crystal & space group & method & calculated band gap [eV] & measured \\
\hline
HgMg$_{2}$ & P$\bar{6}$2m & DFT-r2SCAN & 0.0 & HgMg2 (phase not stated): band gap = 0 eV (a metal, no gap) \\